First-principles data

According to AM05, C substituting for N in B5N4P in I-4 (1 in 16) (remark: doubtful: it includes the strain energy of another functional's geometry) has an energy of substitution of 3.59 eV.
According to DFT-r2SCAN, Ba3NiRu2Ir3Sb4As2 in C2 has a calculated density of 8.790 g cm⁻³, a nearest-neighbor distance averaged over all atoms of 2.675 angstrom, an a of 13.12 angstrom, a length of lattice vector b of 6.088 angstrom, a unit cell dimension c of 11.01 angstrom and an angle β between the conventional lattice vectors a and c of 125.9 °.
At the r2SCAN+rVV10 level, NiAs-type CoSb shows a near-Fermi-level density of states (DOS, window half-width ≈ 0.4 eV) of 0.657 states/eV per atom.
At the SevenNet-l3i5 (machine-learned potential) level, NiCu₃V₄ in Fmm2 shows a formation energy per atom of 0.06 eV/atom.